Calculated properties

[DFT (r2SCAN)] amorphous InGaZnO4 cooled from the melt at 270 K/ps, O atom (bonded to 2 In and 1 Ga; 3.80 Å from the defect) at an O vacancy (charge 0; the missing O was bonded to 2 In and 1 Ga; nearest metals Ga at 1.7 Å, In at 2.0 Å, In at 2.5 Å, Zn at 2.9 Å and In at 3.0 Å) (remark: such values missed their lab check; a learned potential made the glass): ¹⁷O quadrupole coupling C_Q (eQV_zz/h) = 3.05 MHz, electric field gradient asymmetry parameter = 0.74